First-principles data

We ran DFT (PBEsol) on AgAl2Au6 [Fmmm, no. 69] and found that its formation enthalpy is -0.24 eV atom⁻¹.
We ran DFT (PBEsol) on CaCs2Mg2Te4 [C2/m, no. 12] and found that its formation enthalpy is -1.16 eV atom⁻¹.
When GeLa [Cmcm, no. 63] is calculated with BEEF-vdW (remark: doubtful: it includes the strain energy of another functional's geometry), the formation enthalpy is -0.83 eV atom⁻¹.
When CoFe5Ga2 [Pbam, no. 55] is calculated with BEEF-vdW (remark: doubtful: it includes the strain energy of another functional's geometry), the formation enthalpy is -0.12 eV atom⁻¹.
We ran DFT (PBEsol) on CGaTa2 [R-3m, no. 166] and found that its formation enthalpy is -0.49 eV atom⁻¹.
Experimentally, CMn3 (Pnma) has a formation enthalpy of -15.1 kJ/mol (298 K). We ran MACE-MPA-0 (machine-learned potential) on CMn3 [Pnma, no. 62] and found that its formation enthalpy is -0.16 eV atom⁻¹.
We ran DFT (r2SCAN) on IrSi2V5 [P-4m2, no. 115] and found that its formation enthalpy is -0.65 eV atom⁻¹.
When Cd5OSe4 [I-4m2, no. 119] is calculated with MACE-MPA-0 (machine-learned potential), the formation enthalpy is -0.69 eV atom⁻¹.